Simulation summary

Task: estimate the HSE result for NiBi2O4 (No. 130).
Answer: calculated smallest valence-to-conduction band separation at the same k-point 2.61 eV and calculated energy gap including spin-orbit interaction 2.23 eV

Q: What does HSE give for LiNaSiB3 (No. 166)?
A: The calculated smallest valence-to-conduction band separation at the same k-point is 2.14 eV.

Task: estimate the r2SCAN+U result for VAlO4 (No. 152).
Answer: calculated smallest valence-to-conduction band separation at the same k-point 4.04 eV

Q: What does HSE give for Ag2SiTe3 (No. 9)?
A: The calculated smallest valence-to-conduction band separation at the same k-point is 1.00 eV and the calculated energy gap including spin-orbit interaction is 0.83 eV.

Task: estimate the r²SCAN result for NbMoO4 (P-1).
Answer: calculated smallest valence-to-conduction band separation at the same k-point 1.02 eV

Q: What does HSE give for AlNiLiI6 (No. 146)?
A: The calculated smallest valence-to-conduction band separation at the same k-point is 3.06 eV and the calculated energy gap including spin-orbit interaction is 2.57 eV.

Task: estimate the HSE result for CuLaBaTe3 (No. 62).
Answer: calculated smallest valence-to-conduction band separation at the same k-point 1.19 eV and calculated energy gap including spin-orbit interaction 1.01 eV

Task: estimate the r2SCANh result for HoPdSb (F-43m) (remark: 4f levels left out).
Answer: calculated smallest valence-to-conduction band separation at the same k-point 1.44 eV and calculated energy gap including spin-orbit interaction 0.53 eV

Task: estimate the HSE result for ZnCuLiGeS4 (No. 7).
Answer: calculated smallest valence-to-conduction band separation at the same k-point 2.94 eV, calculated energy gap including spin-orbit interaction 2.93 eV, calculated density 3.58 g cm⁻³ and energy above the convex hull of competing phases -1 meV atom⁻¹

Task: estimate the HSE result for WO3 (No. 157).
Answer: calculated smallest valence-to-conduction band separation at the same k-point 4.43 eV, calculated density 6.40 g cm⁻³ and energy above the convex hull of competing phases 10 meV atom⁻¹
Measurements on WO3 (P21/c) find a smallest direct gap of 3.5 eV (direct optical gap, photoelectrochemical) and a density of 7.16 g/cm³ (specific gravity).

Task: estimate the HSE result for ordered GeTe0.5Se0.5 (No. 10).
Answer: calculated smallest valence-to-conduction band separation at the same k-point 0.57 eV and calculated energy gap including spin-orbit interaction 0.33 eV

Task: estimate the HSE result for Ir2Ga3Y3O12 (No. 230).
Answer: calculated smallest valence-to-conduction band separation at the same k-point 3.16 eV and calculated energy gap including spin-orbit interaction 2.92 eV